Simulation summary

When HgTiN2 (P63/mmc) is calculated with DFT-r2SCAN, the net spin moment is 0.00 Bohr magnetons per atom.
We ran DFT-r2SCAN on Ni2NdGe2 (I4/mmm) (remark: 4f moments left out) and found that its net spin moment is 0.00 Bohr magnetons per atom.
In the lab, ZnO (P63mc) shows a saturation moment per atom of 0.0045 μB (298 K, defect-induced magnetism, 480 nm thick film, maximum versus thickness; bulk is diamagnetic, SQUID magnetometry). When ZnO (P4_2/mnm) is calculated with DFT-r2SCAN, the net spin moment is 0.00 Bohr magnetons per atom.
When Pt2LaBa2 (P-3m1) is calculated with r²SCAN+rVV10, the net spin moment is 0.00 Bohr magnetons per atom.
When WC-type ZrS (P-6m2) is calculated with DFT-r2SCAN, the net spin moment is 0.00 Bohr magnetons per atom.
We ran r²SCAN+rVV10 on Cu2WS4 (P-42m) and found that its net spin moment is 0.00 Bohr magnetons per atom.
When Pd2CsSb2 (I4/mmm) is calculated with r²SCAN+rVV10, the net spin moment is 0.00 Bohr magnetons per atom.
When MgZr4C3N2 (P3m1) is calculated with DFT-r2SCAN, the net spin moment is 0.00 Bohr magnetons per atom.
When MgIr3 (Imm2) is calculated with DFT-r2SCAN, the net spin moment is 0.00 Bohr magnetons per atom.
We ran DFT-r2SCAN on W4TcP5 (C2) and found that its net spin moment is 0.00 Bohr magnetons per atom.
We ran r²SCAN+D4 on half-Heusler RhHfSb and found that its net spin moment is 0.00 Bohr magnetons per atom.
When TlCuHfSe3 (Cmcm) is calculated with r²SCAN+rVV10, the net spin moment is 0.00 Bohr magnetons per atom.
We ran DFT-r2SCAN on Ta2BaO6 (Fm-3m) and found that its net spin moment is 0.00 Bohr magnetons per atom.
When LiGdO2 (P21/m) is calculated with DFT-r2SCAN, the net spin moment is 0.00 Bohr magnetons per atom.
We ran r²SCAN+rVV10 on ZrGe2N4 (R-3m) and found that its net spin moment is 0.00 Bohr magnetons per atom.
We ran DFT-r2SCAN on BaSc4Au3Sn (P4/nmm) and found that its net spin moment is 0.00 Bohr magnetons per atom.
When CoRhO4H2 (Cm) is calculated with r²SCAN+rVV10, the net spin moment is 0.00 Bohr magnetons per atom.
We ran DFT-r2SCAN on C (Fd-3m) and found that its net spin moment is 0.00 Bohr magnetons per atom.
When Si4BAsO12 (P1) is calculated with DFT-r2SCAN, the net spin moment is 0.00 Bohr magnetons per atom.
We ran DFT-r2SCAN on Gd2Ir6B (Fm-3m) (remark: the magnetic order is undecided) and found that its net spin moment is 0.00 Bohr magnetons per atom.
We ran r²SCAN+rVV10 on Sn2Cs2O3 (I2_13) and found that its net spin moment is 0.00 Bohr magnetons per atom.
We ran DFT-r2SCAN on SnTi3C2 MAX phase (P6_3/mmc) and found that its net spin moment is 0.00 Bohr magnetons per atom.
When Eu2TeF2 (I4/mmm) is calculated with BEEF-vdW, the net spin moment is 2.80 Bohr magnetons per atom.
When Ga6Zr2H (Amm2) is calculated with DFT-r2SCAN, the net spin moment is 0.00 Bohr magnetons per atom.